Simulation summary

## Li2LaTa2O7 (#139)
r2SCAN results
shortest Ta–O distance: 1.88 Å
shortest Li–O distance: 2.07 Å
shortest La–O distance: 2.68 Å

## MnInO3 (#2)
r2SCAN+U results
single-crystal elastic constant C11: 287 GPa
single-crystal elastic constant C12: 142 GPa
single-crystal elastic constant C13: 115 GPa
single-crystal elastic constant C22: 249 GPa
single-crystal elastic constant C23: 112 GPa
single-crystal elastic constant C33: 242 GPa

## BiSc(PO4)2 (#164)
r2SCAN shifted to the HSE06 gap+SOC results
refractive index for 589 nm light polarised normal to the c axis: 1.93
c-axis refractive index at 589 nm: 1.97

## Tl2Cd(CO3)2 (#166)
HSE06 results
calculated band gap: 4.50 eV

## Au7Zn2Al (#15)
r2SCAN results
gold 5d occupation number per atom: 9.7
normalized first moment of the occupied Au 5d projected density of states about E_F: -4.92 eV
zinc 3d occupation number per atom: 10
normalized first moment of the occupied Zn 3d projected density of states about E_F: -7.84 eV
aluminum 3p occupation number per atom: 2.7
normalized first moment of the occupied Al 3p projected density of states about E_F: -4.45 eV

## GaV3O8 (Cm)
r2SCAN+U shifted to the HSE06 gap results
long-wavelength refractive index: 2.48
electronic contribution to the dielectric constant: 6.17
index of refraction n for 589 nm light: 2.99
long-wavelength birefringence: 0.315
birefringence at 589 nm: 0.423
energy at which direct absorption first reaches 1 per micrometre: 1.93 eV

## MgIn2IrO6 (#146)
r2SCAN results
highest spin moment in any atom-centred sphere: 0.48 μB

## TlBi2O4Br (#123)
r2SCAN results
electron effective mass in the ab plane: 0.26 m_e
c-axis electron effective mass: 0.53 m_e

## C20H13Cl2N3 (#2)
r2SCAN+rVV10 results
avg. Bader vol. (C): 10.3 Å³
avg. Bader vol. (H): 6.3 Å³
avg. Bader vol. (N): 14.6 Å³
avg. Bader vol. (Cl): 29.1 Å³

## InSn3I8 (R-3m)
r2SCAN+rVV10 results
shortest In–I distance: 3.14 Å
shortest Sn–I distance: 3.17 Å

## WRhPt6 (#139)
r2SCAN results
reflectivity at 450 nm: 66 %
reflectivity at 550 nm: 70 %
reflectivity at 633 nm: 71 %
reflectivity at 650 nm: 71 %

## Mg3Ti9O20 (#1)
r2SCAN+U results
VBM offset between the two spin channels: 0.32 eV
E_CBM(opposite spin) − E_CBM: 0.04 eV

## Cu5AgAl6 (#10)
r2SCAN results
hyperbolic bandwidth: 0.00 eV
mean imaginary part of the interband dielectric function from 800 to 2500 nm: 45

## Sc3Pd2Ag4 (#15)
r2SCAN results
atomic volume: 17.9 Å3/atom

## Ca2Au2Pb (#127)
r2SCAN results
gold 5d occupation number per atom: 9.8
normalized first moment of the occupied Au 5d projected density of states about E_F: -4.69 eV
lead 6s occupation number per atom: 1.8
normalized first moment of the occupied Pb 6s projected density of states about E_F: -8.52 eV
lead 6p occupation number per atom: 3.4
normalized first moment of the occupied Pb 6p projected density of states about E_F: -2.05 eV

## Pd9CuIn2 (#123)
r2SCAN results
average Bader charge of Pd: -0.22 e
average Bader charge of Cu: 0.31 e
average Bader charge of In: 0.85 e

## Y3S4 (Cmmm)
r2SCAN results
avg. Bader vol. (Y): 14.7 Å³
avg. Bader vol. (S): 30.9 Å³

## La2GaSn (Amm2)
r2SCAN results
real part of the relative permittivity at 633 nm: 7.5
imaginary relative permittivity (2nk) at 633 nm: 18

## γ2-AuZn3
r2SCAN results
formation energy: -0.18 eV per atom
lab value: formation enthalpy = -93.8 kJ/mol (298 K)

## CaPd4CuSn2 (#166)
r2SCAN results
Ca-3d N(E_F) per eV per Ca atom: 0.29
Pd-4d N(E_F) per eV per Pd atom: 0.28
Cu-3d N(E_F) per eV per Cu atom: 0.17
Sn-5s N(E_F) per eV per Sn atom: 0.080
Sn-5p N(E_F) per eV per Sn atom: 0.54

## In3HfI7 (#8)
r2SCAN+rVV10 results
calculated E_g (direct): 1.51 eV
calculated SOC-corrected band gap: 1.47 eV

## CaSc2HfS6 (#146)
r2SCAN results
formation energy: -2.08 eV per atom

## RbAuC2 (P4/mmm)
r2SCAN+SOC results
spin-orbit-induced spin splitting in the valence band: 0.00 meV
valence-band spin-splitting strength α_v: 0.00 eV Å
spin-splitting energy ΔE (CB): 0.00 meV
CB spin-splitting coefficient α: 0.00 eV Å

## RbSr2RuO5 (#71)
r2SCAN shifted to the HSE06 gap results
energy at which direct absorption first reaches 1 per micrometre: 2.87 eV
calculated absorption onset energy minus bandgap: 0.17 eV
energy at which direct absorption first reaches 10 per micrometre: 2.93 eV
direct absorption coefficient at 589 nm: 0.00 per μm
theoretical maximum power conversion efficiency of a 0.5 μm thick solar cell from direct absorption: 5.8 %

## InAs (#136)
r2SCAN+rVV10 results
avg. Bader vol. (In): 24.4 Å³
avg. Bader vol. (As): 34.9 Å³

## La2CoFeO6 (R-3)
r2SCAN+U results
single-crystal elastic constant C11: 278 GPa
single-crystal elastic constant C12: 134 GPa
single-crystal elastic constant C13: 118 GPa
single-crystal elastic constant C33: 314 GPa
single-crystal elastic constant C44: 91.9 GPa
single-crystal elastic constant C14: 8.0 GPa

## Ba2Au2Ga (#12)
r2SCAN results
Im ε_inter at ħω = 3 eV: 3.9
Im ε_inter at ħω = 5 eV: 5.8

## Pb2YbSbO6 (#12)
r2SCAN results
n-type DOS effective mass: 11 m_e
CB effective density of states at 300 K: 8.8e+20 per cm³
energy offset of the next same-spin conduction band: 1.94 eV
exchange splitting between the conduction band minima of the two spin channels: 1.98 eV
effective mass of holes: 3.4 m_e
valence-band density-of-states effective mass: 7.4 m_e

## Dy2Re3Si5 (P4/mnc)
r2SCAN results
density of states at the Fermi level with spin-orbit coupling: 0.36 per eV per atom

## TiIrAuZn (#99)
r2SCAN results
density of states at the Fermi level with spin-orbit coupling: 0.48 per eV per atom

## Ca2AuZn4Ga3 (P-4m2)
r2SCAN results
bulk resistivity times mean free path along the axis where the product is largest: 16.7 ×10⁻¹⁶ Ω m²

## C2H6ClCuN7 (#14)
r2SCAN+rVV10 results
average Bader charge of Cu: 1.10 e
average Bader charge of C: 0.22 e
average Bader charge of N: -0.34 e
average Bader charge of H: 0.20 e
average Bader charge of Cl: -0.32 e